Computed values

non-crystalline HfO2 with 6.7 surface OH groups per square nanometer, reaction [C6H5N]H* + LaCp3 → [C6H5N]La(C5H5)2* + CpH (LaCp3 = tris(cyclopentadienyl)lanthanum) at a full inhibitor layer of aniline (bound by aniline + OH* → C6H6N* + H2O; 4.2 per nm²), less one molecule per cell,, slab cell with a surface area of 1.19 nm² by HSE06-D3(BJ)//r2SCAN+rVV10 (remark: not checked against measurements; one patch of a glass that a learned potential made) => TS energy relative to separated reactants 0.91 eV, energy barrier with respect to the adsorbed state 2.06 eV, reaction energy to the adsorbed products, relative to the separated reactants 0.68 eV, energy of the separated products relative to the separated reactants 0.34 eV
clean ruthenium (10-10) surface, reaction [C6H5N]H* + Hf(NMe2)4 → [C6H5N]Hf(NMe2)3* + HNMe2 (Hf(NMe2)4 = tetrakis(dimethylamido)hafnium) at a full inhibitor layer of aniline (bound by aniline → C6H6N* + ½ H2; 3.3 per nm²), slab cell with a surface area of 0.92 nm² by r2SCAN+rVV10 (remark: not checked against measurements; r2SCAN+rVV10's magnetism here may be an artefact) => TS energy relative to separated reactants 0.58 eV, reaction energy to the adsorbed products, relative to the separated reactants -0.08 eV, energy of the separated products relative to the separated reactants -0.48 eV